We ran PBEsol, Reuss's bound at 300 K on Yb3AuIn3Ge2 in #189 and found that its Reuss bulk modulus at 300 K by PBEsol is 62 GPa.
When PdBi2 in #205 is calculated with DFT (r2SCAN), the energy of formation is -0.19 eV/atom.
When ZrTi2O6 in Pbcn is calculated with DFT (r2SCAN), the electronic permittivity is 5.91, the lowest optical vibration is 85 cm⁻¹, the highest vibration at Γ, with the longitudinal shift is 877 cm⁻¹, the largest principal refractive index is 2.52 and the largest principal Born charge of Zr is 6.24 e.
We ran DFT (PBEsol) on Sc2TcAg2 in #139 and found that its energy of formation is -0.28 eV/atom.
We ran G0W0 with spin-orbit coupling on HfSiTe4 in #36 and found that its calculated band gap is 0.85 eV.
We ran r²SCAN+rVV10 on ZrTiSb in #129 and found that its energy of formation is -0.75 eV/atom.
We ran DFT (r2SCAN) on BaLa2S4 in I-42d and found that its energy of formation is -2.49 eV/atom.
When CaZn2 in #74 is calculated with DFT (PBEsol), the resistivity at 300 K of a square wire 8 nm wide is 35.0 μΩ cm.
When GaF (gallium(I) fluoride) in #129 is calculated with r²SCAN+D4, the density is 4.78 g/cm³ and the states at Fermi level is 0.036 per eV per atom.
We ran r²SCAN+rVV10, averaged at 300 K on Sn5S2Br6 in #12 and found that its mean hole mass is 1.21 mₑ.
When NaLiZnS2 in #38 is calculated with DFT (r2SCAN), the energy of formation is -1.22 eV/atom.
When delafossite copper scandium oxide in #166 is calculated with DFT (r2SCAN), the electronic permittivity is 5.51, the lowest optical vibration at Γ is 138 cm⁻¹ and the highest vibration at Γ, with the longitudinal shift is 747 cm⁻¹.